Computed values

* α-cristobalite SiO2(101) slab terminated by 4.9 single Si–OH groups per nm² of surface, etch step (*O)3SiF + CHF3(g) → (*O)2SiF2 + *OCHF2 (CHF3 breaking the Si-O back bond), cell area 1.63 nm²: r2SCAN+rVV10 (remark: charges from the smooth valence density) q_Bader(reacting Si) at the TS 3.28 e, q_Bader(reacting O) at the TS -1.54 e, q_Bader(reacting C) at the TS 1.65 e, q_Bader(reacting F) at the TS -0.83 e